DFT results

an O vacancy with added NH near the interface of amorphous Al₂O₃ on amorphous InGaZnO₄ (2.4 angstroms inside the InGaZnO₄ (amorphous) from interface 1) was studied in TASK (remark: one site in one model; one charge is only metastable; the glass itself may hold the carrier; the same calculation in HSE06 missed its lab check), where its transition level above valence band of amorphous InGaZnO4 (+1/0) equals -0.05 eV.
oxygen vacancy near the a-SiO₂/a-InGaZnO₄ interface (z = 2.2 Å into a-InGaZnO₄ (z = 0 at interface 2), bonding neighbors: 1 Ga, 2 Zn) was studied in HISS (remark: one site in one model; one charge is only metastable; the glass itself may hold the carrier; the defect moves or rebonds away from this site; not converged with the cell's size; an unsure charge correction; a lower structure may be missing; the same calculation in HSE06 missed its lab check), where its transition level above valence band of amorphous InGaZnO4 (+2/+1) equals 3.99 eV.